Simulation summary

compound & system & theory & result \\
\hline
gaseous Ti(NH2)(NMe2)⁺ & doublet, cation of: amido(dimethylamido)titanium & ωB97X-D3(BJ) & min. Ti-N distance (centre to ligand) 1.818 Å; longest centre–ligand distance r$_{max}$(Ti–N) 1.864 Å; N-Ti-N bond angle 126 ° \\
gaseous Ti(NMe2)3(SH) & - & PBE0-D3(BJ) & shortest Ti–N bond distance between the central atom and a ligand 1.871 Å; upper end of the range of central Ti to ligand N distances 1.881 Å; Ti-L bond length (L bound through S) 2.363 Å; IAO net atomic charge on the central titanium atom 1.24 e; net Bader charge on the Ti center 2.05 e \\